First-principles data

Calculations on tetragonal Li2MnHfO4 (P41, #76) with a learned potential, on a structure that the potential relaxed and DFT didn't yield a volume of the MLFF-optimized structure without DFT optimization of 10.42 Å³ per atom, a formation energy from a machine-learning potential on its own relaxed structure without DFT relaxation of -2.792 eV atom⁻¹ and a MLP-predicted formation energy with respect to competing phases for a structure relaxed by the MLP only, without DFT of 44 meV per atom.